First-principles data

A recoiling N atom in Si3N4 (β-Si3N4 structure, on a threefold axis, bonded to 3 Si, 182-atom cell at 0 K) was studied in r2SCAN molecular dynamics (remark: not checked against measurements), where its mean Ed for any lasting damage, 6 random directions equals 22.5 eV, its mean threshold displacement energy for a Frenkel pair, not necessarily of the struck atom, over 6 random directions equals 25.2 eV and its lowest threshold displacement energy for a Frenkel pair, not necessarily of the struck atom, of 12 directions tried equals 15.0 eV.